Simulation summary

r2SCAN meta-GGA gives Sr2CAs2BrI in Cm (remark: without LO-TO splitting) a maximum zone-center phonon frequency (no LO-TO splitting) of 1107 cm-1. HSE06 hybrid DFT gives LaAuGe2 in R-3m a volume of 21.8 Å^3/atom. DFT (PBEsol) gives BeZnTe2 in P-4m2 (+1.6% uniaxial strain along [110], other dimensions held) an E(ε) − E(0) of 1.521 meV/atom and an applied uniaxial stress (σ > 0 for tension) of 1.298 GPa. r2SCAN meta-GGA gives AgCuCdSnSeS3 in P1 (+1.5% biaxial strain in the (010) plane) an a-axis length of 5.723 Å, a unit-cell parameter b of 5.552 Å, a c-axis length of 7.219 Å, a density ρ of 5.031 g/cm3, a mean nearest-neighbour distance of 2.410 Å and a minimum first-shell distance around Sn of 2.451 Å. rVV10 gives AlSiTe3 in C2/m a calculated band-gap energy of 0.93 eV. PET-OMAD-S (machine-learned potential) gives PdSn2 in Fm-3m (+1.5% uniaxial strain along [001]) an E(ε) − E(0) of 0.917 meV/atom and an applied uniaxial stress (σ > 0 for tension) of 0.873 GPa. PET-MAD-S 1.6 (machine-learned potential) gives ordered In2.5Al0.5N2As in P3m1 a lowest Γ-point phonon frequency excluding acoustic modes (imaginary reported as negative) of 31.52 cm-1. HSE06 hybrid DFT gives RbBaSb in P63/mmc an electron effective mass of 0.21 m0.